Calculated properties

tetragonal Yb-Cu-Cd compound Yb5Cu2Cd [I4/mcm], V_Yb^0 center (14-fold site), 32-atom cell, from the pure elements by HSE06 (remark: doubtful: it includes the strain energy of another functional's geometry) => defect formation energy 0.65 eV
tetragonal barium strontium magnesium oxide Ba2SrMgO [P4/mmm], V_Mg^0 center, 30-atom cell, from the pure elements by r²SCAN => defect formation energy 0.85 eV
monoclinic Ga4AlP2Sb3 [Cm], N_P center (next to 1 Al and 3 Ga), 1 in 6 by r2SCAN+D3(BJ) => substitution energy E_sub 1.54 eV
tetragonal Mn2IrCo2PtGa2 [P-4m2], Ir_Co^0 center (site 2 of 2), 32-atom cell by r2SCAN+rVV10 => DOS within ~0.4 eV of EF 0.375 states/eV per atom, spin polarization near the Fermi level 38.82 %, total spin magnetic moment of the cell 37.47 μ_B, maximum atom-resolved spin moment 3.542 μ_B
hexagonal Mg-La-Pd-In compound Mg3La3PdIn2(10-10) [P-62m], 13.2 Å film by r2SCAN+SOC (remark: doubtful: it includes the strain energy of another functional's geometry) => surface energy per unit area 1.03 J m-2
Ca2Pd2Bi [P4/mbm], (100) surface, 3.9 Å film by PET-MAD-S 1.6 (machine-learned potential) => surface energy per unit area 0.86 J m-2
tetragonal ordered BaSe0.5Te0.5(110) [P4/mmm], 10.1 Å film by HSE06 => calculated energy band gap 2.58 eV
monoclinic strontium niobium nitride Sr2NbN3(001) [C2/c], 18.7 Å film by PET-MAD-S 1.6 (machine-learned potential) => surface energy per unit area 1.02 J m-2
rutile TiO2(001), 7.4 Å film by PBEsol => electron affinity χ 4.16 eV [measured: TiO2 (rutile, P42/mnm): electron affinity 3.9 eV (approximate)]
monoclinic Ga2AlP2Sb(010) [Cm], 6.0 Å film by N12-SX => calculated energy band gap 0.83 eV
cubic francium palladium bromide Fr2PdBr6 [Fm-3m], Co_Pd center, 1 in 4 by HSE06+SOC => calculated E_LUMO − E_HOMO 1.104 eV, total spin magnetic moment of the cell 1.006 μ_B, magnitude of the largest atomic orbital magnetic moment 1.087 μ_B
Zr2Rh2Ag [P4/mbm], (100) surface, 11.2 Å film by WC (remark: doubtful: it includes the strain energy of another functional's geometry) => surface energy per unit area 2.09 J m-2